Calculated properties

Crystal, Space group, Theory, Remark, Energy of formation [eV/atom]
Hf3Ge, Pm-3m, r2SCAN+rVV10, -, -0.30
In3P2As, Cm, PET-MAD-S 1.6+D3(BJ) (machine-learned potential), -, -0.36
FeIr4Ge3, P4/mmm, DFT (r2SCAN), doubtful, 0.03
HfZr5C3N3, P3m1, r2SCAN+SOC, -, -1.38
V6AlSb, Pm-3, AM05, doubtful: it includes the strain energy of another functional's geometry, -0.20
Cr3MnSn2, P4mm, hybrid DFT (HSE06), -, 1.17
Mn2AlSi, I4mm, r2SCAN+rVV10, doubtful: it includes the strain energy of another functional's geometry, -0.06
LaInAlSn, Pmmm, DFT (PBEsol), -, -0.49
BaCaZn, P4/nmm, r2SCAN+SOC, -, -0.14
SrInAs, P3m1, RPA@r2SCAN, -, -0.78
Cu2HgIn2Se5, Cm, hybrid DFT (HSE06), -, -0.53
MgCdZn2Se4, Amm2, DFT (r2SCAN), -, -0.96
Ca2HfZrSb2P2, P2/m, DFT (LDA), doubtful: it includes the strain energy of another functional's geometry, -0.96
LaAgCu4, F-43m, DFT (LDA), -, -0.16
Au2In3Ag, P-4m2, DFT (LDA), -, -0.17
RbGeH2, C2, r2SCAN+SOC, -, -0.20